B2GP-PLYP-D3(BJ)//ωB97X-D3(BJ) predicts that the gas-phase ion-pair formation e⁻ + RuI(CO)3 → Ru(CO)3⁺ + I⁻ + e⁻ (remark: not checked against measurements) has a thermodynamic threshold energy at 0 K of 7.22 eV.
ωB97M-V//ωB97X-D3(BJ) gives the gas-phase dissociative ionization e⁻ + Ge(vinyl)2 → Ge(vinyl) + C2H3⁺ + 2 e⁻ (remark: not checked against measurements) a thermodynamic threshold energy at 0 K of 11.68 eV.
ωB97M-V//ωB97X-D3(BJ) gives the gas-phase dissociative ionization e⁻ + BCl2(NHMe) → BCl2⁺ + NHMe + 2 e⁻ (remark: not checked against measurements) a thermodynamic threshold energy at 0 K of 12.88 eV.
ωB97M-V//ωB97X-D3(BJ) gives the gas-phase dissociative electron attachment e⁻ + TaCl3(OiPr) → TaCl2(OiPr) + Cl⁻ (remark: not checked against measurements; spin-contaminated) a thermodynamic threshold energy at 0 K of 0.65 eV.
PBE0-D3(BJ)//ωB97X-D3(BJ) gives the gas-phase dissociative electron attachment e⁻ + SnCl2(OEt) → SnCl2⁻ + OEt (remark: not checked against measurements; a structure keeps a stray imaginary mode) a thermodynamic threshold energy at 0 K of -0.38 eV.
r2SCAN-D4//ωB97X-D3(BJ) gives the gas-phase dissociative electron attachment e⁻ + Hacnac → CH3C(O)CHC(CH3)NH⁻ + CH3 (parent molecule: 4-methylamino-3-penten-2-one) (remark: not checked against measurements) a thermodynamic threshold energy at 0 K of 0.84 eV.
r2SCAN-D4//ωB97X-D3(BJ) predicts that the gas-phase ion-pair formation e⁻ + MoOCl(OMe) → MoCl(OMe)⁺ + O⁻ + e⁻ (remark: not checked against measurements) has a thermodynamic threshold energy at 0 K of 12.65 eV.
ωB97M-V//ωB97X-D3(BJ) predicts that the gas-phase dissociative electron attachment e⁻ + BMe2(OCH2CF3) → BMe2⁻ + OCH2CF3 (remark: not checked against measurements) has a thermodynamic threshold energy at 0 K of 5.89 eV.
CCSD(T)//ωB97X-D3(BJ) gives the gas-phase DEA pathway from ZrCl(OH)3 to the fragment anion OH⁻ and its neutral counterpart ZrCl(OH)2 (remark: not checked against measurements) a thermodynamic threshold energy at 0 K of 3.65 eV.
r2SCAN-D4//ωB97X-D3(BJ) gives the gas-phase ion-pair formation e⁻ + THF → C4H7O⁺ (SMILES [CH]1CCCO1) + H⁻ + e⁻ (parent molecule: tetrahydrofuran) (remark: not checked against measurements) a thermodynamic threshold energy at 0 K of 9.34 eV.
PBE0-D3(BJ)//ωB97X-D3(BJ) gives the gas-phase dissociative electron attachment e⁻ + GaCl(NMe2)2 → GaCl(NMe2)⁻ + NMe2 (remark: not checked against measurements) a thermodynamic threshold energy at 0 K of 0.68 eV.
CCSD(T)//ωB97X-D3(BJ) gives the gas-phase dissociative ionization e⁻ + SnMe2(NH2) → SnMe(NH2)⁺ + CH3 + 2 e⁻ (remark: not checked against measurements) a thermodynamic threshold energy at 0 K of 9.27 eV.
ωB97M-V//ωB97X-D3(BJ) predicts that the gas-phase ion-pair formation e⁻ + SiS → Si⁺ + S⁻ + e⁻ (remark: not checked against measurements) has a thermodynamic threshold energy at 0 K of 12.16 eV.
PBE0-D3(BJ)//ωB97X-D3(BJ) predicts that the dissociation of an isolated ZrClBr molecule into ZrBr and Cl⁻ upon capture of a free electron (remark: not checked against measurements; a ground state's spin is unsure) has a thermodynamic threshold energy at 0 K of 1.73 eV.
r2SCAN-D4//ωB97X-D3(BJ) predicts that the gas-phase dissociative ionization e⁻ + Hdmae → CH2NMe2 + CH2OH⁺ + 2 e⁻ (parent molecule: 2-dimethylaminoethanol) has a thermodynamic threshold energy at 0 K of 10.76 eV.
r2SCAN-D4//ωB97X-D3(BJ) predicts that Fe(O2CH)(g) + e⁻ → Fe(g) + O2CH⁻(g) (remark: not checked against measurements; a ground state's spin is unsure) has a thermodynamic threshold energy at 0 K of 0.61 eV.
PBE0-D3(BJ)//ωB97X-D3(BJ) predicts that the gas-phase dissociative ionization e⁻ + SrMe2 → SrMe + CH3⁺ + 2 e⁻ (remark: not checked against measurements) has a thermodynamic threshold energy at 0 K of 11.87 eV.
B2GP-PLYP-D3(BJ)//ωB97X-D3(BJ) predicts that the Br⁻ + BH⁺ ion-pair channel of gas-phase BHBr under electron impact (remark: not checked against measurements) has a thermodynamic threshold energy at 0 K of 9.99 eV.
PBE0-D3(BJ)//ωB97X-D3(BJ) predicts that the gas-phase dissociative ionization e⁻ + CoCp(C2H4)2 → Co(C2H4)2⁺ + Cp + 2 e⁻ (remark: not checked against measurements) has a thermodynamic threshold energy at 0 K of 8.58 eV.
B2GP-PLYP-D3(BJ)//ωB97X-D3(BJ) predicts that the F⁻ + AlBr2⁺ ion-pair channel of gas-phase AlFBr2 under electron impact (remark: not checked against measurements) has a thermodynamic threshold energy at 0 K of 10.65 eV.
PBE0-D3(BJ)//ωB97X-D3(BJ) gives electron-attachment-induced dissociation of gaseous MgCl into Cl⁻ and a neutral magnesium atom (remark: not checked against measurements) a thermodynamic threshold energy at 0 K of -0.22 eV.
r2SCAN-D4//ωB97X-D3(BJ) gives the dissociation of an isolated VOBr2 molecule into VBr2 and O⁻ upon capture of a free electron (remark: not checked against measurements) a thermodynamic threshold energy at 0 K of 4.74 eV.
B2GP-PLYP-D3(BJ)//ωB97X-D3(BJ) gives the gas-phase dissociative ionization e⁻ + ZnCl(dmp) → Zn(dmp)⁺ + Cl + 2 e⁻ (dmp: 3-dimethylaminopropyl) (remark: not checked against measurements) a thermodynamic threshold energy at 0 K of 10.46 eV.
ωB97M-V//ωB97X-D3(BJ) gives gas-phase negative ion formation via e⁻ + CF3CH2OH → OCH2CF3⁻ + H (parent molecule: 2,2,2-trifluoroethanol) (remark: not checked against measurements) a thermodynamic threshold energy at 0 K of 2.01 eV.
r2SCAN-D4//ωB97X-D3(BJ) gives the gas-phase dissociative electron attachment e⁻ + HfF2(NH2) → HfF2⁻ + NH2 (remark: not checked against measurements) a thermodynamic threshold energy at 0 K of 3.70 eV.
ωB97M-V//ωB97X-D3(BJ) gives the Cl⁻ + NbCl⁺ ion-pair channel of gas-phase NbCl2 under electron impact (remark: not checked against measurements) a thermodynamic threshold energy at 0 K of 8.59 eV.
r2SCAN-D4//ωB97X-D3(BJ) gives the F⁻ + TiH⁺ ion-pair channel of gas-phase TiHF under electron impact (remark: not checked against measurements) a thermodynamic threshold energy at 0 K of 9.88 eV.
B2GP-PLYP-D3(BJ)//ωB97X-D3(BJ) gives the gas-phase dissociative electron attachment e⁻ + CoCp(PH3) → CoCp⁻ + PH3 (remark: not checked against measurements; a structure keeps a stray imaginary mode) a thermodynamic threshold energy at 0 K of 0.93 eV.
ωB97M-V//ωB97X-D3(BJ) gives the gas-phase dissociative electron attachment e⁻ + ReOF → ReF + O⁻ (remark: not checked against measurements; a ground state's spin is unsure) a thermodynamic threshold energy at 0 K of 4.98 eV.
PBE0-D3(BJ)//ωB97X-D3(BJ) predicts that the electron-impact fragmentation of CH2FCF3 gas into the anion CF3⁻ and the cation CH2F⁺ (parent molecule: 1,1,1,2-tetrafluoroethane) (remark: not checked against measurements) has a thermodynamic threshold energy at 0 K of 11.62 eV.
ωB97M-V//ωB97X-D3(BJ) gives the gas-phase ion-pair formation e⁻ + CoMe(CO) → CoMe⁻ + CO⁺ + e⁻ (remark: not checked against measurements; a ground state's spin is unsure) a thermodynamic threshold energy at 0 K of 14.90 eV.
r2SCAN-D4//ωB97X-D3(BJ) gives the gas-phase dissociative ionization e⁻ + GaBr3(NHMe2) → GaBr2(NHMe2) + Br⁺ + 2 e⁻ (remark: not checked against measurements) a thermodynamic threshold energy at 0 K of 15.65 eV.